crystal	space group	functional	result
CaPb2I6	R-3m, No. 166	r²SCAN shifted to the HSE06 gap+SOC	long-wavelength index of refraction 2.39; high-frequency dielectric constant 5.69; n at 589 nm 2.69; birefringence Δn at long wavelengths 0.064; birefringence at a wavelength of 589 nm 0.190; direct absorption onset at α = 1 μm⁻¹ 2.22 eV
Na2HoYSe4	P2/m	r²SCAN+rVV10 shifted to the HSE06 gap	long-wavelength index of refraction 2.36; high-frequency dielectric constant 5.57; n at 589 nm 2.51; birefringence Δn at long wavelengths 0.126; birefringence at a wavelength of 589 nm 0.171; direct absorption onset at α = 1 μm⁻¹ 3.62 eV
Ba2CuMgSb2F14	P-1, No. 2	r²SCAN shifted to the HSE06 gap	long-wavelength index of refraction 1.56; high-frequency dielectric constant 2.44; n at 589 nm 1.58; birefringence Δn at long wavelengths 0.026; birefringence at a wavelength of 589 nm 0.027; V-number 60
RbKGeBr4	I4mm	r²SCAN+rVV10 shifted to the HSE06 gap	long-wavelength index of refraction 2.21; high-frequency dielectric constant 4.90; n at 589 nm 2.27; birefringence Δn at long wavelengths 0.401; birefringence at a wavelength of 589 nm 0.385; direct absorption onset at α = 1 μm⁻¹ 1.54 eV
C8H18Cd2Cl4N2O6	P21/c, No. 14	r²SCAN+rVV10 shifted to the HSE06 gap	long-wavelength index of refraction 1.67; high-frequency dielectric constant 2.80; n at 589 nm 1.69; birefringence Δn at long wavelengths 0.061; birefringence at a wavelength of 589 nm 0.064; V-number 50
C13H17N3O4	P-1	r²SCAN+rVV10 shifted to the HSE06 gap	long-wavelength index of refraction 1.68; high-frequency dielectric constant 2.82; n at 589 nm 1.71; birefringence Δn at long wavelengths 0.119; birefringence at a wavelength of 589 nm 0.131; V-number 29
Pt3P2S8	P-3m1, No. 164	r²SCAN+rVV10 shifted to the HSE06 gap	long-wavelength index of refraction 2.50; high-frequency dielectric constant 6.27; n at 589 nm 2.67; birefringence Δn at long wavelengths 0.147; birefringence at a wavelength of 589 nm 0.146; V-number 11
Rb2NbO3F	I4mm, No. 107	r²SCAN shifted to the HSE06 gap	long-wavelength index of refraction 1.87; high-frequency dielectric constant 3.50; n at 589 nm 1.92; birefringence Δn at long wavelengths 0.092; birefringence at a wavelength of 589 nm 0.121; V-number 23
ordered Ba0.75Sr0.25S	P4/mmm, No. 123	r²SCAN+rVV10 shifted to the HSE06 gap	long-wavelength index of refraction 2.10; high-frequency dielectric constant 4.39; n at 589 nm 2.19; birefringence Δn at long wavelengths 0.000; birefringence at a wavelength of 589 nm 0.000; V-number 15
CsCa2Cr2H11	I4/mmm, No. 139	r²SCAN shifted to the HSE06 gap	long-wavelength index of refraction 1.84; high-frequency dielectric constant 3.37; n at 589 nm 1.88; birefringence Δn at long wavelengths 0.008; birefringence at a wavelength of 589 nm 0.010; V-number 27
Li16Ta2ON8	R-3, No. 148	r²SCAN shifted to the HSE06 gap	long-wavelength index of refraction 2.10; high-frequency dielectric constant 4.39; n at 589 nm 2.16; birefringence Δn at long wavelengths 0.013; birefringence at a wavelength of 589 nm 0.017; V-number 23
C10H16MgO14	P2/m, No. 10	r²SCAN+rVV10 shifted to the HSE06 gap	long-wavelength index of refraction 1.67; high-frequency dielectric constant 2.78; n at 589 nm 1.70; birefringence Δn at long wavelengths 0.337; birefringence at a wavelength of 589 nm 0.374; V-number 24